DFT results

At the vdW-DF3-opt2 level, a neutral vacancy on the calcium sublattice (site 2 of 2) in Ca₄LaSe₅ (I4/mmm, #139) (30-atom cell, from the pure elements) (remark: doubtful: it includes the strain energy of another functional's geometry) shows a defect formation enthalpy ΔH_f of 2.67 eV.